Simulation summary

* hydroxylated β-Ga2O3(010), with 5.8 terminal OH and 5.8 bridging OH per nm², reaction O-InEt2* + H2O → O-InEt(OH)* + C2H6 (co-reactant's ligand exchange; following O-H* + InEt3 → O-InEt2* + C2H6; the grafted In is bonded to one O and two OH of the surface), 1.37 nm² cell: rev-vdW-DF2//r2SCAN+rVV10 (remark: r2SCAN+rVV10 missed its lab check on barriers; a higher saddle may lie on the way; a lower path may exist; the saddle covers only a later part of the step; the saddle covers only part of the step) ΔE‡_rev (adsorbed products) 1.47 eV
* O dangling bond (backed by one Si) near the interface of SiO2 on the polar faces of 4H-SiC, 3.3 Å into the amorphous SiO2 from interface 1, the Si face, (0001), of 4H-SiC against SiO2, total charge +1, reaction: among the atoms of O-H + H on an anion, a step that breaks Si-C, O-H and O-H and forms C-H and O-H: DFT (r2SCAN) (remark: one path at one site in one model; a more direct path may be much lower; an end point may not be fully relaxed; more than one step, with one saddle converged; the path dips below its end; the same calculation in HSE06 missed its lab check) barrier height for the reverse reaction 2.37 eV
* GaAs (001) (clean, c(4x4) beta reconstruction), reaction NH3(g) → NH2* + H* (dissociative adsorption) at the two atoms of one dimer (bare As and bare As), site: central dimer of a block, cell area: 1.28 nm²: RPBE//r2SCAN+rVV10 (remark: r2SCAN+rVV10 missed its lab check on barriers; other bonds change too) activation energy for the back reaction 0.49 eV
* •Si≡O3 defect near the interface of SiO2 on Si-strained Si0.5Ge0.5(001), 3.6 Å into the amorphous SiO2 from interface 2, total charge 0, reaction: Si• + NH3 → Si-NH2 + H: hybrid DFT (HSE06) (remark: one path at one site in one model; the bonds that change differ from those named; an end point may not be fully relaxed; more than one step, with one saddle converged; the products have a lower arrangement; not checked against measurements) barrier height for the reverse reaction 0.19 eV
* F-terminated Si(111) (one F per surface Si atom), etch step Cl2(g) → Cl (on a further Si) + Cl (on a further Si), with the surface's Si-Si and Si-Si parted, and Si-F formed (the first reaction of Cl2 near the Si-Si back bond of (*Si)SiF3; once the site has reacted with 2 F2), simulation cell of 1.15 nm²: HSE06-D3(BJ)//r2SCAN+rVV10 (remark: r2SCAN+rVV10 missed its lab check on barriers; a ligand bridges two atoms, which the equation doesn't show; an adsorbed atom starts beneath the surface; another bond may react more easily) energy barrier for the reverse reaction 1.68 eV
* clean GaN(0001)-2×2 with Ga adatoms, reaction Al(CH3)3(g) → Al(CH3)2* + CH3* (dissociative adsorption; Al(CH3)2 goes to the Ga rest atom and CH3 to the Ga adatom) at an adatom and the nearest rest atom (bare Ga and bare Ga), 1.05 nm² cell: RPBE//r2SCAN+rVV10 (remark: r2SCAN+rVV10 missed its lab check on barriers; a higher saddle may lie on the way; the saddle covers only a later part of the step; the saddle covers only part of the step) activation energy for the back reaction 0.26 eV
* •Ge≡Si3 dangling-bond center close to the SiO2/relaxed Si0.75Ge0.25(001) interface, 0.5 Å into the Si0.75Ge0.25 from interface 2, total charge +1, reaction: Ge-H → bare Ge + H in a nearby bond: HISS (remark: one path at one site in one model; the products have a lower arrangement; the same calculation in HSE06 missed its lab check) barrier height for the reverse reaction 0.64 eV
* (0001)-oriented α-Al2O3 with a hydroxylated surface, 15.3 bridge-bonded OH per nm², reaction O-AlMeCl* + O3 → O-AlCl(OOOMe)* (oxidant's insertion; following O-H* + AlMe2Cl → O-AlMeCl* + CH4; the grafted Al is bonded to one O and two OH of the surface), A = 1.37 nm² per surface cell: rev-vdW-DF2//r2SCAN+rVV10 (remark: not checked against measurements; a barrierless path may exist; a higher saddle may lie on the way; one determinant describes ozone poorly; the saddle covers only a later part of the step; the saddle covers only part of the step) activation energy for the back reaction 2.06 eV
* SiO2(101) (α-cristobalite, 4.9 single silanols/nm²), reaction O-SiCl3* + H2O + pyridine → O-SiCl2(OH)* + pyridine·HCl (co-reactant's ligand exchange; following O-H* + SiCl4 → O-SiCl3* + HCl; the grafted Si is bonded to one O of the surface), in-plane supercell area of 1.63 nm²: rev-vdW-DF2//r2SCAN+rVV10 (remark: r2SCAN+rVV10 missed its lab check on barriers; a higher saddle may lie on the way; the saddle covers only a later part of the step; the saddle covers only part of the step) ΔE‡_rev (adsorbed products → TS) 0.65 eV
* near-interface As dangling bond in Al2O3/In0.5Ga0.5As(110) with two As-Ga back bonds and one As-In back bond, 1.1 Å into the In0.5Ga0.5As from interface 2, the lower (110) face of In0.5Ga0.5As against Al2O3, total charge 0, reaction: As-H → bare As + H on a nearby anion: hybrid DFT (HSE06) (remark: one path at one site in one model; an end point may not be fully relaxed; the climb out of an intermediate well exceeds this barrier; more than one step, with one saddle converged; not checked against measurements) barrier height for the reverse reaction 0.84 eV
* bare TiO2(101) in the anatase structure, reaction Zr(NMe2)4 → Zr(NMe2)3* + NMe2* (dissociative adsorption), in-plane supercell area of 1.16 nm²: RPBE//r2SCAN+rVV10 (remark: r2SCAN+rVV10 missed its lab check on barriers; a higher saddle may lie on the way; crowded by its periodic images; the saddle covers only a later part of the step; the saddle covers only part of the step) backward energy barrier 0.03 eV
* near-interface Si dangling-bond defect backed by one Si and two O in SiO2 on Si(110), 1.4 Å into the amorphous SiO2 from interface 1, total charge 0, reaction: among the atoms of Si• + H2S, a step that breaks S-H and forms Si-H: RPBE (remark: one path at one site in one model; a more direct path may be much lower; the products have a lower arrangement; not checked against measurements) barrier height for the reverse reaction 0.31 eV